Calculated properties

1. RhNi3Cu4 [I4/mmm], at 15 GPa: HSE calculated electronic band gap 0.00 eV
2. BaMgAg2V2O8 [No. 147], under uniaxial strain of +1.6% in the [0001] direction, other dimensions fixed: PBE0 calculated electronic band gap 5.05 eV